First-principles data

HSE06 ΔSCF on r2SCAN geometries gives the H interstitial complexed with a Cd vacancy in sphalerite-type CdTe (charge +1, atom: Cd with 3 Te at 2.75 to 2.77 Å, 5.1 Å from the defect) (remark: such values missed their lab check, which had only other elements) a Cd 3d core-level binding energy shift from the defect-free crystal of 0.70 eV.